Calculated properties

Within SevenNet-l3i5 (machine-learned potential), tetragonal Ba2RuZnN [P4/mmm] (remark: doubtful: it relaxed to a cell whose proportions differ from the given one's by over 8%) is found to have a formation energy of -0.2 eV/atom.